The removal of one surface atom as HfCl4(g) on initially bare amorphous HfO₂ surface after substitution of 2 Cl for each of 2.5 O atoms per nm² (simulation cell with a 1.20 nm² cross-section parallel to the surface) was studied in RPBE//r2SCAN+rVV10 (remark: not checked against measurements; a rebuilt layer, which a real surface needn't reach; an upper bound; one patch of a glass that a learned potential made), where its energy cost of removal at the easiest site found, with any ligands abstracted from the surface equals 3.16 eV.
The removal of one surface atom as AlH3(g) on H adsorbed on clean Al(110), coverage 26.7 nm⁻² (simulation cell with a 0.90 nm² cross-section parallel to the surface) was studied in RPBE//r2SCAN+rVV10 (remark: not checked against measurements; a rebuilt layer, which a real surface needn't reach; an upper bound), where its energy cost of removal at the easiest site found, with any ligands abstracted from the surface equals 1.41 eV.
Within HSE06//r2SCAN+rVV10, the removal of one surface atom as SiBr(g) on initially bare Si(100), with buckled dimers (p(2×2)), after adsorbing 1.7 HBr per nm² (1.18 nm² cell) (remark: not checked against measurements; an upper bound) is found to have an energy cost of removal at the easiest site found, with any ligands abstracted from the surface of 6.04 eV.
Within RPBE//r2SCAN+rVV10, the removal of one surface atom as CuBr(g) on Br adsorbed on clean Cu(110), coverage 5.6 nm⁻² (simulation cell with a 0.72 nm² cross-section parallel to the surface) (remark: not checked against measurements; an upper bound) is found to have an energy cost of removal at the easiest site found, with any ligands abstracted from the surface of 2.66 eV.